DFT results

BiNaRb2F6 (space group No. 14) by r2SCAN → crystal density 4.75 g/cm³, E$_{compound}$ − E$_{competing}$ phases 11 meV per atom, cohesion energy 3.85 eV atom⁻¹
rhombohedral Cu$_{3}$ZnGa$_{3}$ (space group R$\bar{3}$m, no. 166) by r2SCAN → crystal density 7.62 g/cm³, E$_{compound}$ − E$_{competing}$ phases 45 meV per atom, cohesion energy 3.17 eV atom⁻¹, total density of states (TDOS) at E$_{F}$ 0.25 per eV per atom